Q: What does DFT-PBEsol give for ScAl5N6 (C2/m) (remark: doubtful)?
A: The average electron effective mass is 0.47 m₀.